Calculations on Tl2Ga2SeTe3 (space group Fmm2) (-1% biaxial strain in the (100) plane) with LDA yield an energy relative to the unstrained cell of 1.093 meV/atom and a mean in-plane stress, positive in tension of -0.641 GPa.
With GGA-PBE, we obtain for hexagonal HfSiC2 (space group P63mc) (+0.5% (0001) biaxial strain) (remark: doubtful) a static dielectric constant of 16.2.
Calculations on monoclinic GeTi3O8 (space group C2) with HSE yield a calculated band gap of 5.19 eV.
Calculations on rhombohedral Pt3NiAl4 (space group R3) with PET-OMat-S (machine-learned potential) yield a volume of 14.3 Å³/atom.
Calculations on tetragonal Sr2TiSnO6 (space group I4/m) with LDA yield a lattice constant a of 5.531 Å, a lattice constant c of 7.967 Å, a density of 5.966 g/cm³ and a mean distance to the nearest neighbour of 2.072 Å.
Calculations on cubic zinc monoxide (ZnO) (space group F-43m) with GGA-PBE yield a density of 5.486 g/cm³, a mean distance to the nearest neighbour of 2.000 Å, a lattice constant a of 4.619 Å and a mean distance from the Zn site to its 4 nearest neighbours of 2.000 Å. When ZnO (F-43m) is measured, a = 4.463 Å (zinc blende). When ZnO (hexagonal (6mm), P63mc) is measured, the density is 5.68 g/cm³ (single crystal).
With r2SCAN+rVV10, we obtain for WMoSe2Te2 (space group P3m1) (-1% biaxial strain in the (0001) plane) (remark: doubtful: the k-points may have missed a band edge, or a crossing of bands) an electron effective mass of 0.44 m_e.
Calculations on rhombohedral CrMn3Ge4 (space group R3) with GGA-PBE yield a volume of 13.5 Å³/atom.
With r²SCAN, we obtain for CuAu-ordered GaAlN2 (space group P-4m2) a calculated smallest direct gap of 3.359 eV.
Calculations on Y4CoO7 (space group P-1) with PBE+U yield a volume of 13.4 Å³/atom.
Calculations on orthorhombic ZrTi3O8 (space group C222) (-1.5% (010) biaxial strain) with PET-OMat-S (machine-learned potential) yield an energy relative to the unstrained cell of 4.232 meV/atom and a mean in-plane stress, positive in tension of -3.626 GPa.
Calculations on orthorhombic AgCuAl2 (space group Pmm2) (ε_[001] = +4.5%, uniaxial) with r²SCAN yield a lattice constant a of 2.807 Å, a lattice constant b of 4.182 Å, a lattice constant c of 5.141 Å, a density of 6.201 g/cm³, a mean distance to the nearest neighbour of 2.657 Å and a shortest distance from Ag to its first shell of neighbours of 2.701 Å.
Calculations on a 2D slab of vanadium(IV) selenide (VSe2) (fixed TaSe2 cell) with GGA-PBE yield a mean distance to the nearest neighbour of 2.527 Å, a height between the outermost atoms of 3.031 Å and a mean distance from the V site to its 6 nearest neighbours of 2.527 Å.
Calculations on rhombohedral AuSbO2 (space group R-3m) with LDA yield a volume of 16.6 Å³/atom.
Calculations on trigonal Mg4GeSiO8 (space group P3m1) with GGA-PBEsol yield a static dielectric constant of 8.1.
With vdW-DF-cx, we obtain for trigonal ScVCl6 (space group P-31m) a volume of 24.8 Å³/atom.